DFT results

Formula; Space group; Case; Functional; Remark; Result
4H-SiC; P63mc; F on C's site next to a vacancy of Si, in its lowest form at each charge; r2SCAN meta-GGA; not checked against measurements; "charge-state +1 relaxation volume, Fermi level pinned to the valence band edge 3.2 Å^3; Ω_rel for q = +1 with EF at the conduction-band minimum 3.5 Å^3; biaxial strain coefficient of the formation energy ((001) plane, tensile strain positive) in charge state +1, Fermi energy at the valence-band maximum -97 meV/%; strain derivative of the defect formation energy for uniaxial stress along [100] (tensile strain positive), charge state +1, EF at the VBM, minimum over defect orientations -56 meV/%; maximum strain derivative of the defect formation energy over orientations, uniaxial tension along [100], charge state +1, Fermi level at the VBM -5 meV/%"
beta-Ga₂O₃; C2/m, monoclinic; S at an interstitial site (Sᵢ), at the global minimum of its migration energy profile; GGA-PBEsol; "a rival form or path lies close; not checked against measurements"; "charge-state +2 relaxation volume, Fermi level pinned to the valence band edge 19.9 Å^3; Ω_rel for q = +2 with EF at the conduction-band minimum 34.5 Å^3"
AlN; -; Li-vacancy pair (Li_Al–V_N), lowest-energy configuration for each charge state; DD-r2SCAN; not checked against measurements; "relaxation volume in charge state 0 4.1 Å^3; formation energy sensitivity to equibiaxial tensile strain in the (001) plane for the defect with charge 0, ∂E_form/∂ε -110 meV/%; strain derivative of the defect formation energy for uniaxial stress along [100] (tensile strain positive), charge state 0, minimum over defect orientations -41 meV/%; strain sensitivity of the defect formation energy under [100] uniaxial tensile stress, signed maximum over orientations (q = 0) -35 meV/%"
Al₃Ti; I4/mmm, tetragonal; Si on the Al site (Si_Al), 2b sublattice of Al, Strukturbericht D0_22; r2SCAN meta-GGA; -; "relaxation volume in a 256-site supercell -3.7 Å^3; minimum interatomic distance between the defect atom and Ti 2.61 angstrom; Bader charge on the Si point-defect atom -1.42 e"